DFT results

DD-PBE0 on HSE06 geometries gives a Mo substitutional (Mo(Si)) in Si-I (charge -1, spin 1/2, about D2d symmetry, nucleus: Si with 4 Si at 2.35 to 2.36 Å, 3.87 Å from the atom with the most spin, mean of 4 alike) (remark: the isotropic part lacks core polarization) a ²⁹Si Fermi contact term of -37.5 MHz and a ²⁹Si dipolar hyperfine coupling T (A∥ = a_iso + 2T) of -2.11 MHz.